Simulation summary

- ZnB2O4 (space group C2/c): r2SCAN calculated direct gap E_g,dir 5.426 eV
- tetragonal Li2TlAlSe4 (space group I-4): DD-PBE0 calculated direct gap E_g,dir 2.582 eV